First-principles data

Calculations on Co3Fe2NiP4 in Pmm2 with DFT-LDA yield a net magnetization of 0.21 μB/atom.